Calculated properties

Task: estimate the r²SCAN+U result for monoclinic Mn2(SO4)3 (P21/c).
Answer: modulus of rigidity (G) 33.9 GPa, modulus of elasticity 85.3 GPa, Poisson's ratio σ 0.26, mass per unit volume 3.22 g/cm^3, bulk modulus 55.0 GPa and universal anisotropic index 0.51
When Mn2(SO4)3 (phase not stated) is measured, the density is 3.24 g/cm³ (specific gravity).